First-principles data

| compound | space group | system | theory | remark | result |
|---|---|---|---|---|---|
| otherwise chlorine-terminated Si(001)-2×1 surface | - | reaction F* + H* → HF(g) (recombinative desorption) at the two atoms of one dimer (Si-F and Si-H), simulation cell of area 2.36 nm² | r2SCAN+rVV10 | the saddle may be that of another motion | change in outward dipole moment per cell from the initial surface to the transition state 0.26 e Å; TS partial charge on the reacting F atom (Hirshfeld partitioning) -0.08 e; TS partial charge on the reacting H atom (Hirshfeld partitioning) 0.23 e |
| the aqueous cleavage of the Zr-O bond of Zr(OSiH3)2(OH)-OSiH3 (a cluster model of a silicate of Zr) by acid hydrolysis with H3O⁺ | - | 3 further explicit waters, etchant at 1 mol/L, hydrolysis | ωB97M-V/C-PCM//B3LYP-D4 | this method missed its lab check; the change with temperature is unreliable; the metal has fewer neighbors than in many solids, so may react far more easily than its film; the metal may hold too few waters; ωB97M-V's barriers on metals are below measured ones; forms with a further bridge, which can be much lower, were left out | common logarithm of the transition-state theory (TST) rate per bond per second in 1 molar etchant at 80 °C 6.6; common logarithm of the transition-state theory (TST) rate per bond per second in 1 molar etchant at 160 °C 7.9 |
| pristine (0001) facet of alpha-Al2O3 | - | band of the antisymmetric deformation of CH3 bonded to Si (mixed with the umbrella of CH3 bonded to N; antisymmetric deformation of CH3 bonded to N; 5 modes per cell) at the reacting site after the step SiMe2(NMe2)2 → SiMe2(NMe2)* + NMe2*, simulation cell of 1.4 nm² | PBEsol | not checked against measurements; other bonds also changed, which the equation doesn't show; the product may have lower forms; rough, from few k-points | in-plane IR intensity per cell (x + y) 24 km/mol |
| Cd–Te bond cleavage in Cd(OH)(H2O)2-TeH (a cluster model of CdTe) by HF in aqueous solution | - | 3 additional explicit water molecules, 1 M etchant, pathway in which the metal first binds the incoming group | r2SCAN-D4/SMD//B3LYP-D4 | this method missed its lab check; a structure keeps a stray imaginary mode; includes the metal's uptake of water; the metal may hold too few waters | Gibbs free energy of the reactant complex relative to the separated reactants at 25 °C -47.0 kJ mol⁻¹; relative Gibbs energy of TS1 (Cd-F formation, 25 °C, separated reactants taken as zero) -31.8 kJ mol⁻¹; ΔG of the intermediate vs. separated reactants (bond intact, new ligand other than H2O on the metal, 25 °C) -48.0 kJ mol⁻¹; ΔG of TS2 relative to the separated reactants (Cd–O formation and Cd–Te cleavage, 25 °C) 21.2 kJ mol⁻¹; free energy of the product complex with respect to the isolated reactants at 25 °C 8.0 kJ mol⁻¹ |
| mono-H-terminated Ge(111), one H per top-layer Ge | - | etch step Br2(g) → Br (on a further Ge) + Br (on the site's own Ge), with the surface's Ge-Ge and Ge-Ge (the named bond) parted (the first reaction of Br2 near the Ge-Ge back bond of (*Ge)2GeBr2; once the site has reacted with 1 HBr), cell area 1.25 nm² | rev-vdW-DF2//r2SCAN+rVV10 | r2SCAN+rVV10 missed its lab check on barriers; a lower path may exist; another bond may react more easily | energy barrier from the adsorbed state 0.59 eV; transition state energy with respect to the separated reactants 0.11 eV; activation energy of the reverse reaction 0.47 eV |
| monoclinic InAl7N8 (indium aluminum nitride) | #8 | P_Al center, ordered-alloy cell, site 2a, N coordination number 4, mean interatomic distance to these N atoms 1.91 Å | DD-RSH-CAM | - | shortest P–N separation, defect charge -2 1.85 Å; P dopant offset from the lattice site at q = -2 0.66 Å |
| amorphous Al2O3 on amorphous InGaZn4O7 | - | O atom (bonded to 2 Al at 1.77 to 1.79 Å and 1 In at 2.09 Å; bonded to the added In; 0.1 Å into the amorphous Al2O3 from the interface) at In on Al's site (charge 0; 0.9 Å into the amorphous Al2O3 from the interface) in a stack | HSE06 | one small model of the interface | ground-state O partial charge from intrinsic atomic orbitals -0.90 e |
| a free-standing (111) film of 6 cation layers cut from polar orthorhombic (Pca21) HfO2 | - | polar axis c, with 1 × (OH⁻ added on the positive face and H⁺ added on the negative face), doped with 2 N for O and 1 O vacancy per 45 Å² cell, dopants in the outermost cation layer at the polarization's negative face | one-shot HSE06 on r2SCAN+rVV10 orbitals and geometries | not checked against measurements; includes a lasting rearrangement of the host | dopant solution energy referenced to NH3 (taken up) and H2O (released) 2.241 eV per N |
| gas-phase dissociative electron attachment e⁻ + VCp(OH) → V(OH)⁻ + Cp | - | - | r2SCAN-D4//ωB97X-D3(BJ) | not checked against measurements | thermochemical threshold E_th(0 K) 3.94 eV |
| amorphous In-Ga-O with In:Ga = 1:5 | - | O atom (bonded to 2 Ga at 1.78 Å), undefected host, quenched structure no. 6 | HSE06 on r2SCAN geometries | such values missed their lab check; a learned potential made the glass | C_Q (e²qQ/h) of ¹⁷O -6.00 MHz |
| A-type La2O3 | - | O_i-Si_La associate, -1 charge state, O site with coordination number 4, point group C1, pseudo-Cs | r2SCAN | the structure may be metastable in r2SCAN | interatomic distance d_Si–O from the defect Si, averaged over 4 adjacent O atoms 1.662 Å; total spin magnetic moment 0 μB |
| nitrogen dangling bond with two Si neighbours and one Ga neighbour plus an added F atom, near the interface of Si3N4 grown on the polar faces of Al0.25Ga0.75N | - | 1.1 Å deep in a-Si3N4 beyond interface no. 1 (metal-polar Al0.25Ga0.75N(0001)) | r2SCAN | one site in one model; the site was built around H, so may be tight; a lower structure may be missing; the passivant doesn't stay bonded at the defect; the defect moves or rebonds away from this site; not checked against measurements | E_b(F) at constant q = -1 (vs. free F atom, E_b > 0 means bound) 1.62 eV; E_bind(F) (isolated-atom reference, exothermic positive, E_F at midgap of Al0.25Ga0.75N) 1.62 eV; binding energy relative to an isolated F atom with the Fermi level at the conduction band minimum of Al0.25Ga0.75N (positive = bound) 2.55 eV |
| TS1 for Ge-Si cleavage of Ge(OH)3-SiH3 (SiGe cluster model) by HF + H3O⁺ in aqueous solution | - | 3 further explicit waters, etchant at 1 mol/L, its parts already together, associative path; at this point: Ge-F forms and 2 H transfers | ωB97M-V/SMD//B3LYP-D4 | - | Wiberg bond index of the Ge–Si bond to the leaving group 0.91; q_IAO(central Ge) 1.32 e; net atomic charge of the leaving Si from IAO population analysis 0.47 e; Wiberg bond index of the forming Ge–F bond 0.20 |
| amorphous In-Ga-Zn oxide (In:Ga:Zn = 2:1:3) | - | O atom (bonded to 2 In and 1 Zn; 3.58 Å from the defect) at an O vacancy (charge 0; the missing O was bonded to 2 In and 1 Zn; nearest metals In at 1.7 Å, In at 2.2 Å, Zn at 2.4 Å, In at 3.0 Å and In at 3.1 Å) | r2SCAN | such values missed their lab check; a learned potential made the glass | C_Q (e²qQ/h) of ¹⁷O 4.42 MHz; EFG tensor asymmetry 0.63 |
| wurtzite GaN with Mg on 8.33% of the cation sites and Ta on 4.17% of the cation sites | - | stress-free, one quasi-random Ga42Mg4Ta2N48 cell, uniform polarization reversal through the layered hexagonal structure | r2SCAN+rVV10 | - | transition-state volume per cation 22.44 Å3; axial ratio c/a at the transition state 1.397; calculated band gap (at the transition state) 1.85 eV |
| amorphous Si3N4 with 4.3 NH2 and 4.3 NH per nm² | - | O atom (in a molecule with no bond to the surface; bonded to H and C; accepting an H bond from N, donating an H bond to N) of intact adsorbed acetic acid, coverage 0.86 per nm² | r2SCAN+rVV10 | one small patch, and a learned potential made the glass; the surface is metastable, as it has a lower form | bond length d(O-H) 1.05 Å; bond length d(O-C) 1.32 Å; H···acceptor distance of the hydrogen bond accepted from N 2.23 Å; r(H···N) as hydrogen-bond donor 1.56 Å; height along the surface normal, measured from the adsorbate-free slab's topmost heavy atom 0.0 Å |
| amorphous In-Zn-O with In:Zn = 2:1 | - | O atom (bonded to 4 In; 3.28 Å from the defect) at an O vacancy (charge +2; the missing O was bonded to 4 In; nearest metals In at 2.1 Å, In at 2.3 Å, In at 2.5 Å, In at 2.6 Å and In at 3.3 Å) | LAK on r2SCAN geometries | such values missed their lab check; a learned potential made the glass | C_Q (e²qQ/h) of ¹⁷O 2.07 MHz |
| Ni(001)/ZrO2(100)/Ni(001) heterostructure in short circuit with ZrO2 in the P42/nmc phase | - | 8 cation planes thick, clamped to the polar phase's lattice, pseudocubic indices, fourfold axis in the plane along the polar phase's long axis, fcc Ni strained to fit the film, abrupt single-domain model, planes counted from an interface, mean of both sides | r2SCAN+rVV10 | not checked against measurements | average Bader charge of the cations in cation plane 1 2.49 e; average Bader charge of the cations in cation plane 2 2.68 e; average Bader charge of the cations in cation plane 3 2.68 e; average Bader charge of the cations in cation plane 4 2.68 e |
| interstitial H near the HfO2/Ge(001) interface | - | 0.5 Å into the Ge from interface 2, the lower (001) face of Ge against HfO2, bonded to 1 O at charge +1, bonded to 1 O at charge -1 | TASK | one site in one model; shallow levels aren't counted; the H stays a proton, with its electrons on the stack's own atoms; its depth differs with its charge | equilibrium charge state at E_F = E_VBM of Ge 1 e; stable charge q with the Fermi energy at the bottom of the Ge conduction band -1 e |
| La/Sc co-substituted Sr4Ti3O10 (Ruddlesden-Popper phase, 1 La replacing Sr and 1 Sc replacing Ti in 2 f.u.) | - | most favorable arrangement found, P1 symmetry, no external stress | r2SCAN+rVV10 | not checked against measurements; the Ruddlesden-Popper cell can't hold tilts that may lower it | O contribution to the valence band maximum 0.95; Ti weight at the conduction band minimum (CBM) 0.94 |
| a bilayer of SnSSe (Se-Sn-S from the bottom) on HfSe2 sliding from AbC AbC to AbC BcA stacking | - | sites lettered from the bottom, anions in capitals, strained to a common lattice | HSE06-D3(BJ) on r2SCAN+rVV10 geometries | not checked against measurements | change in the vacuum-to-vacuum electric potential difference, top minus bottom -50.0 mV; switchable P_2D (half the absolute change in vertical dipole per area) 0.221 pC/m |
| amorphous In-Zn oxide (In:Zn = 5:1) | - | Zn atom (bonded to 5 O at 1.97 to 2.24 Å), defect-free, quenched sample 7 | HSE06 on r2SCAN geometries | such values missed their lab check; a learned potential made the glass | nuclear quadrupole coupling constant C_Q of ⁶⁷Zn -18.2 MHz |
| elementary step Ta(CH3)3Cl2* → Ta(CH3)3Cl* + Cl* on the Si termination of TaSi2(10-12) at 13.8 nm⁻² H precoverage | - | A = 1.53 nm² | RPBE//rev-vdW-DF2 | the surface itself rearranges; the reactant is unbound in this method, so this means little | intrinsic activation energy of the surface step, from the adsorbed reactant 1.26 eV |
| S guest atoms at the symmetric (11-23)[1-100] tilt boundary of hcp Ru | - | dopant on Ru site, 1.21 dopant atoms/nm² | PBEsol + Landauer transport | the same calculation in r2SCAN missed its lab check on pure metals' clean boundaries; may not be converged | solute-induced increase in specific grain boundary resistance 0.030 fΩ m²; resistance–area product (RA) 0.678 fΩ m²; mean electron reflectance 54.0 %; area-normalised Landauer conductance, G/A 0.7960 ×10¹⁵ S/m² |
| cubic MgO (magnesium oxide) | #225 | C_i center, in the q = +4 charge state | PBEsol | - | C self-force constant (same in all directions) 38.4 eV/Å² |
| α-GaN | - | N_i-Sc_Ga associate, in the q = -1 charge state | r2SCAN | - | Bader partial charge q on one gallium atom lying 2.8 Å from the defect center 1.63 e; Bader partial charge q on one nitrogen atom lying 2.9 Å from the defect center -1.67 e; Bader partial charge q on one gallium atom lying 3.0 Å from the defect center 1.61 e; ⟨q_Bader⟩ over 2 N atoms at 3.2 Å from the defect centre -1.61 e; Bader partial charge q on one nitrogen atom lying 3.3 Å from the defect center -1.61 e; Bader partial charge q on one gallium atom lying 3.9 Å from the defect center 1.60 e |
| β-Ga2O3 | C2/m | Li on Ga's site, charge -1, spin 1/2, on the Ga site with 4 O at a mean 1.84 Å, about Cs symmetry, nucleus: Ga with 6 O at 1.84 to 2.13 Å, 4.3 Å from the atom with the most spin, mean of 2 alike | r2SCAN on HSE06 geometries | - | C_Q(⁶⁹Ga) -24.5 MHz; site spin magnetisation (Voronoi-cell integration) 0.000 electrons |
| reaction Zr(N(CH3)2)2* + H* → Zr(N(CH3)2)* + HN(CH3)2* on Al-terminated D023-ZrAl3(110) | - | - | r2SCAN+rVV10//rev-vdW-DF2 | this method puts whole depositions too far uphill | energy change of the surface reaction, each species adsorbed on its own 0.68 eV |
| F/AlN(0001) at θ = 0.75 F per surface Al | - | C atom (bonded to 3 H and Si, and to Al of the surface; one of 2 alike) of intact adsorbed SiMe3Cl, θ = 1.00 nm⁻² | PBEsol ΔSCF on r2SCAN+rVV10 geometries | its lab check passed, but had no case like this; the slab has an unscreened polarization field; the slab's own field lowers the top's lines by roughly 0.55 eV against the substrate's; at best metastable, as a reacted form is lower; a bond of the surface opens | C 1s core-level binding energy (CLBE, from the surface's pre-adsorption vacuum level, aligned to one measured peak) 290.80 eV |
| S-doped BAs (F-43m, 6.25% of As sites substituted, 2.3×10²¹ cm⁻³) | - | regularly spaced neutral dopants, constrained to the pristine r2SCAN cell, no SO coupling | LAK on r2SCAN geometries | not checked against measurements | number of delocalised electrons contributed per dopant 1 |
| gas-phase reaction RuH2(PF3)4 → RuH2(PF3)3 + PF3 | - | - | a collision-limit estimate on PBE0-D3(BJ) | not checked against measurements | log10 of the upper-bound first-order rate constant (s⁻¹) in the high-pressure limit at 200 °C -1.5; log10 of the upper-bound first-order rate constant (s⁻¹) in the high-pressure limit at 300 °C 2.1; log10 of the upper-bound first-order rate constant (s⁻¹) in the high-pressure limit at 400 °C 4.7 |
| the aqueous cleavage of the Si-N bond of Si(NH2)(OH)2-NHSiH3 (a cluster model of silicon nitride) by two HF | - | 3 further explicit waters, etchant at 1 mol/L, its parts already together, associative path | r2SCAN-D4/SMD//B3LYP-D4 | this method missed its lab check; the change with temperature is unreliable; probably overstates the barrier, as another protonated group would leave first; ωB97M-V's Si-N barriers are far below those from measured etch rates | log10 of the Eyring rate constant per bond (s⁻¹) at 80 °C and 1 M preassociated etchant 9.3 |